Simulation summary

| Compound | Space group | Functional | Remark | Result |
|---|---|---|---|---|
| In$_{0.0625}$Al$_{0.625}$Ga$_{0.3125}$N/In$_{0.3125}$Al$_{0.6875}$N heterojunction (substrate: GaN(0001)) | - | HSE06 + SOC | this method failed a lab check: barrier for holes | valence band offset of In$_{0.0625}$Al$_{0.625}$Ga$_{0.3125}$N with respect to In$_{0.3125}$Al$_{0.6875}$N -0.210 eV |
| orthorhombic Ba$_{4}$Cu | Cmce, No. 64 | r2SCAN+rVV10 | - | spin polarization P at the Fermi energy 23 % |